With MS2, we obtain for As₃Ba₂Cu₃Sr (R32, no. 155) (remark: doubtful: it includes the strain energy of another functional's geometry) a formation energy referenced to the P6̄m2 phases of SrCuAs and BaCuAs of 7.608 meV atom⁻¹.